First-principles data

| Compound | Symmetry | Case | Method | Remark | Result |
|---|---|---|---|---|---|
| initially bare Mo(110), then modified (added N: 3.6 per nm²) | - | recoil ejection of Mo from the surface, kick along the outward normal to the Mo atom, which has 10 Mo-Mo and 1 Mo-N bonds to the surface and lies 1.08 Å below the highest atom, 0.84 nm² cell at 0 K, one trajectory after a recoil of 11.49 eV | r²SCAN molecular dynamics | - | normal kinetic energy of the Mo atom at 10.65 fs 10.25 eV; normal kinetic energy of the Mo atom at 22.99 fs 8.60 eV; normal kinetic energy of the Mo atom at 36.33 fs 7.44 eV; normal kinetic energy of the Mo atom at 48.32 fs 6.30 eV; normal kinetic energy of the Mo atom at 64.24 fs 4.87 eV; normal kinetic energy of the Mo atom at 81.08 fs 3.50 eV |
| diamond (carbon) | - | Li interstitial, neutral, 1 unpaired electron, 1e20 defects/cm³ | r²SCAN + T-matrix and Boltzmann transport | this method missed its lab check; leaves out scattering by the defect's spin or reorientation | lattice thermal conductivity κ_L at 200 K 2220 W/m·K; lattice thermal conductivity κ_L at 400 K 699 W/m·K; lattice thermal conductivity κ_L at 600 K 514 W/m·K |
| adsorbed Mn monomer on compressively strained Ag(111) (1.5%, biaxial) | - | - | transition-state theory on PBEsol with r²SCAN+rVV10's prefactor | not checked against measurements; only a scale, as the barrier is under 3 kT | single-path hopping rate in the most favourable direction at 25 °C 2.2e+11 s⁻¹; single-path hopping rate in the most favourable direction at 100 °C 3.3e+11 s⁻¹; single-path hopping rate in the most favourable direction at 250 °C 5.1e+11 s⁻¹; single-path hopping rate in the most favourable direction at 400 °C 6.6e+11 s⁻¹ |
| magnesia (MgO) | Fm-3m, #225 | B-on-Mg substitution neighboring a B-on-Mg substitution, charge +1, spin 1/2, about C2 symmetry, nucleus: B with 3 O at 1.43 to 1.49 Å, 1 B at 1.82 Å and 3 Mg at 2.43 to 2.44 Å, part of the defect and with the most spin, mean of 2 alike | DD-PBE0 on HSE06 geometries | this charge is never the stable one | isotropic ¹¹B hyperfine coupling constant 183 MHz; ¹¹B anisotropic hyperfine constant b (A∥ = a + 2b) 28.9 MHz; C_Q(¹¹B) -0.63 MHz; site spin magnetisation (Voronoi-cell integration) 0.303 electrons |
| dititanium nitride (Ti2N) | P4_2/mnm, #136 | bound S–vacancy pair, with the vacancy on the N site,, S next to 6 Ti | DFT (r2SCAN) | rough, from a coarse k-mesh | relaxation volume 12.9 Å3 |
| otherwise adsorbate-free AlN(10-10) | - | reaction In(CH3)2* + H* → InCH3* + CH4(g) (elimination from an adsorbed fragment; the group's CH3 leaves with the other site's H) at two bonded surface atoms (Al-H and N-In(CH3)2), 1.23 nm² cell | r²SCAN+rVV10 | not checked against measurements; a higher saddle may lie on the way; other bonds change too; the forward barrier counts from a state in which a bond has already changed; the saddle covers only a later part of the step; the saddle covers only part of the step; the surface rearranged as it relaxed | backward activation energy from the adsorbed product complex 1.73 eV |
| Si0.5Ge0.5(100), with OH on each dimer's Si and H on its Ge, on alternate sides of the row | - | F atom (bonded to B; one of 3 alike) of intact adsorbed BF3, coverage 0.82 per nm² | r²SCAN ΔSCF on r²SCAN+rVV10 geometries | its lab check passed, but had no case like this; one random arrangement of the alloy | F 1s core-level binding energy (CLBE, from the surface's pre-adsorption vacuum level, aligned to one measured peak) 690.67 eV |
| hexagonal lanthanum(III) oxide | P-3m1, #164 | N-on-O substitution neighboring a Zr-on-La substitution, charge +3, spin 1/2, on the O site with 4 La at a mean 2.39 Å, about C1 symmetry, nucleus: O with 1 Zr at 2.17 Å and 3 La at 2.38 to 2.47 Å, 2.81 Å from the atom with the most spin | hybrid DFT (HSE06) | - | isotropic hyperfine interaction with the oxygen-17 nucleus -6.88 MHz; ¹⁷O dipolar hyperfine coupling T (A∥ = a_iso + 2T) -3.55 MHz; e²qQ/h for ¹⁷O 1.04 MHz; η 0.23; site spin magnetisation (Voronoi-cell integration) 0.020 electrons; l = 0 projected spin population in the atom's PAW sphere 0.001 electrons |
| C2H5* → C2H4* + H* on Al/Cu-terminated η2-CuAl(001) (axes b < c < a) | - | - | r²SCAN+rVV10//rev-vdW-DF2 | not checked against measurements | energy change of the surface reaction, each species adsorbed on its own 0.28 eV |
| wolfram (W) | Im-3m, #229 | Ag solute atom at the (110) surface, unreconstructed, with the step along [1-11], on the vicinal (5 4 -1) surface with terraces 11.6 Å wide, one Ag per 8.2 Å of step | r²SCAN+rVV10 on rescaled PBEsol geometries | this method missed its lab check | E_terrace − E_step (total energies at the most stable site of each kind, positive if the step is preferred) 0.40 eV; step energy change Δβ per unit length (Ag moved from terrace to step) -48 meV/Å; base-10 logarithm of the occupation of the most favourable step site relative to the most favourable terrace site (dilute Boltzmann approximation, 25 °C) 6.7; base-10 logarithm of the occupation of the most favourable step site relative to the most favourable terrace site (dilute Boltzmann approximation, 200 °C) 4.2; base-10 logarithm of the occupation of the most favourable step site relative to the most favourable terrace site (dilute Boltzmann approximation, 400 °C) 3.0 |
| H3PO4-mediated Si–O bond scission in the SiO2 model cluster Si(OH)3-OSi(OSiH3)3 in water | - | 3 further explicit waters, etchant at 1 mol/L, an alternative to the lowest path found, associative path | ωB97M-V/SMD//B3LYP-D4 | this method missed its lab check | Gibbs free energy barrier at 25 °C (largest rise from the reactants or any preceding minimum) 75.0 kJ mol⁻¹ |
| reaction Al(CH3)3(g) + Si2Cl6(g) → Al(SiCl3)(CH3)2(g) + SiCl3CH3(g) | - | - | ωB97M-V//ωB97X-D3(BJ) | not checked against measurements | enthalpy of the singlet transition state relative to the separated reactants at 298 K 83.8 kJ mol⁻¹ |